Computed values

formula  space group  case  theory  remark  result
Rh6ZrSc5  C2/m  substitutional Ag impurity at the Rh site (AgRh) (next to 6 Sc and 2 Zr), 1/18 substitution  GGA-PBEsol  -  substitutional energy 1.69 eV
AlAg7  Fm-3m  substitutional Sn impurity at the Al site (SnAl), 1/4 substitution  GGA-PBEsol  -  DOS within ~0.4 eV of EF 0.252 states/eV per atom
ordered K₀.₅Na₀.₅SrCl₃  R3  rubidium-for-potassium substitution, 1 in 4  AM05  -  substitutional energy -0.02 eV
GaAl5P3Sb3  Pmm2  N substituting for P (site 2 of 2), 1 in 6  r²SCAN  -  substitutional energy 0.46 eV
Ba2AuGa3Ge4  P-4m2  neutral Ga vacancy (4-fold site), 30-atom cell  r²SCAN  -  DOS within ~0.4 eV of EF 0.322 states/eV per atom
Sc2NbB6  P6/mmm  -  GGA-PBEsol  -  compression modulus 238 GPa
NiCu3  I4/mmm  (100) surface, 7.1 Å film  MEAM (force field)  -  surface energy per unit area 1.46 J/m^2
HfPt5Pb2  I4/mmm  -  HSE  -  computed energy gap 0.00 eV
Rh3CoY2B4C2  C222  -  r²SCAN  -  average volume per atom 11.9 Å³ per atom
V3Cu2  I4/mmm  (001) surface, 13.7 Å film  r²SCAN  -  DOS within ~0.2 eV of EF 0.878 states/eV per atom
NiRh2YB  P2/m  substitutional O impurity at the B site (OB), 1/6 substitution  GGA-PBEsol  -  DOS within ~0.4 eV of EF 0.392 states/eV per atom
Pt3CoFe2  P2/m  (110) surface, 9.2 Å thin film  GGA-PBEsol  -  surface energy per unit area 2.43 J/m^2
AuRuTi2  P4/mmm  -  r2SCAN+SOC  -  DOS within ~0.4 eV of EF 0.896 states/eV per atom
YGe2NbO8  I-4m2  substitutional Sb impurity at the Ge site (SbGe) (site 1 of 2), 1/6 substitution  SOGGA  doubtful  net spin magnetization integrated over the cell 0.108 μ_B; largest atomic spin magnetic moment 0.022 μ_B
Ba2AuAs  Fm-3m  -  r2SCAN+D4  -  average volume per atom 31.4 Å³ per atom
Co4RuFeSc2C2  I4/mmm  -  MACE-MPA-0 (machine-learned potential)  -  polycrystalline shear wave velocity 3.346 km s⁻¹; Debye characteristic temperature from elastic data 493.1 K